zinc-blende GaAs in F-43m, Ga on As's site next to Ga on As's site, charge -1, spin 1/2, about C1 symmetry
functional: DD-PBE0 on HSE06 geometries
remark: sensitive to the k-mesh
net spin on all the As atoms: 0.46 electrons
net spin on all the Ga atoms: 0.54 electrons

4H-SiC, As_{Si}-B_{C} complex, 4H stacking, q = +1, S = 1/2, C and Si sublattice sites both k-type, ≈C1 symmetry
functional: DD-PBE0 on HSE06 geometries
remark: probably depends on the cell's size
net spin on all the As atoms: 0.00 electrons
net spin on all the B atoms: 0.26 electrons
net spin on all the C atoms: 0.58 electrons
net spin on all the Si atoms: 0.16 electrons